Q: What does DFT (PBE) give for CoNiBe2 (space group Fm-3m)?
A: The cell volume per atom is 8.8 Å^3/atom.

Q: What does HSE06 hybrid DFT give for the cesium bismuth gallium oxide Cs2Bi2Ga2O7 (space group P-3m1, trigonal)?
A: The calculated band gap is 4.64 eV.

Q: What does r2SCAN meta-GGA give for BeBO2F (space group P-6m2)?
A: The density is 2.56 g/cc, the ΔE vs. competing phases is 92 meV/atom and the cohesive energy (E_coh) is 6.17 eV atom⁻¹.

Q: What does r2SCAN meta-GGA give for BaP2N4 (space group Imm2, orthorhombic)?
A: The bulk modulus is 139 GPa.

Q: What does r2SCAN meta-GGA give for intermetallic La2Cd9Bi8 (space group Pm, monoclinic)?
A: The cell volume per atom is 33.0 Å^3/atom.

Q: What does r2SCAN+rVV10 give for tetradymite-type Hf2PTe2?
A: The layer exfoliation energy is 22.0 meV Å⁻², the ionisation energy of a free-standing layer is 5.02 eV, the isolated-layer net areal moment density m/A is 0 μB per nm², the calculated Eg(monolayer) − Eg(bulk) is 0.00 eV and the work function difference ΔΦ between the two faces of a free-standing layer is 0.00 eV.

Q: What does DFT (PBE) give for the tantalum oxide Ta2O3 (space group R-3, rhombohedral) (without spin polarization)?
A: The formation enthalpy is -2.37 eV atom⁻¹.

Q: What does r2SCAN+U give for elpasolite CrNaRb2F6?
A: The calculated band gap is 4.10 eV.

Q: What does HSE06 hybrid DFT give for the lithium iridium telluride LiIrTe2 (space group P-3m1, trigonal)?
A: The calculated band gap is 0.52 eV.

Q: What does r2SCAN meta-GGA give for the iron cobalt silicide FeCoSi (space group Imm2, orthorhombic)?
A: The largest local moment is 2.94 μ_B, the magnetization is 1.09 T, the magnitude of the spin polarization at the Fermi level is 83 % and the energy of the lowest non-ferromagnetic order relative to the ferromagnetic state is 63 meV per magnetic atom.

Task: estimate the r2SCAN meta-GGA result for the cadmium manganese sulfide CdMnS2 (space group P3m1, trigonal).
Answer: magnetisation with non-collinear order allowed 0.00 T and net magnetization per magnetic atom after relaxation of the spin directions 0.00 μ_B

Q: What does HSEsol give for Cu2SiH2S4 (space group Fmm2, orthorhombic)?
A: The cell volume per atom is 16.0 Å^3/atom.